DFT results

At the LAK on r2SCAN geometries level, a Zn atom (bonded to 4 O; 3.68 Å from the defect) at an O vacancy (charge +2; the missing O was bonded to 2 In and 2 Zn; nearest metals Zn at 1.9 Å, In at 1.9 Å, Zn at 2.0 Å, In at 2.5 Å and Zn at 3.0 Å) in amorphous In-Zn oxide (In:Zn = 1:2) (remark: such values missed their lab check; a learned potential made the glass) shows a quadrupole coupling C_Q of ⁶⁷Zn of -12.3 MHz. According to unimolecular rate theory on r2SCAN-D4//PBE0-D3(BJ), gaseous Zn(iPr-amd)(C2H5) (10 Pa in 100 Pa of N2, iPr-amd: N,N'-diisopropylacetamidinate) (remark: the same calculation in ωB97M-V missed its lab check on main-group rates; faster routes may be missing) has a log10 of the total one-step unimolecular decomposition rate in s⁻¹ (400 °C) of -0.4.